PBEsol on HSE06 geometries run on beta-Ga2O3, Mg_Ga–Mg_Ga complex, net charge +1, electron spin 3/2, host Ga sites with 6 bonds to O averaging 2.00 Å and 6 averaging 2.00 Å, symmetry close to C1 finished: N↑ − N↓ summed over all Ga atoms = -0.04 electrons, N↑ − N↓ summed over all Mg atoms = -0.01 electrons, N↑ − N↓ summed over all O atoms = 3.05 electrons